An O vacancy (charge +1; the missing O was bonded to 2 In, 1 Ga and 1 Zn; nearest metals Ga at 1.9 Å, Zn at 2.0 Å, In at 2.2 Å, In at 2.3 Å and In at 3.7 Å) in amorphous InGaZnO4 (cooled at 270 K/ps) was studied in HSE06 hybrid DFT (remark: not checked against measurements; a learned potential made the glass; it may ionize in a larger cell), where its energy with respect to the mean of the two adjacent charge states (positive means this state is never stable) equals 0.89 eV.

Within optB86b-vdW on r²SCAN geometries, Al in an interstitial position (Alᵢ) in titanium tantalum nitride (TiTaN₂) [No. 141] (ordered alloy) (remark: not checked against measurements) is found to have an Al defect formation energy (reference: elemental bulk Al) of 7.88 eV.